First-principles data

rev-vdW-DF2 run on Hacac adsorbed on Ni/Si-terminated NiSi(010) (axes b < a < c), Hacac: acetylacetone (enol) finished: d_min(O–Si), adsorbate O to surface Si = 1.74 Å, d_min(C–Ni), adsorbate C to surface Ni = 2.23 Å, d_min(C–Si), adsorbate C to surface Si = 2.00 Å, longest carbon-carbon bond length in the adsorbate = 1.52 Å, longest C–O bond in the adsorbed species = 1.52 Å